tetragonal Al5Ni2RuTi2 (#123)
functional: r²SCAN
density of states within about 0.2 eV of the Fermi level: 0.546 states/eV per atom

monoclinic Ir2Y5LaO14 (#12)
functional: SevenNet-0 (machine-learned potential)
elastic Debye temperature: 431.4 K

ScZrIrAg (F-43m), neutral Ag vacancy, 32-atom cell
functional: r2SCAN+SOC
density of states within about 0.4 eV of the Fermi level: 0.693 states/eV per atom

monoclinic Zn4Pt4Sr3 (#12), In incorporated on the Zn sublattice (In_{Zn}) (4-fold site), 1 in 12
functional: PBEsol
density of states within about 0.4 eV of the Fermi level: 0.375 states/eV per atom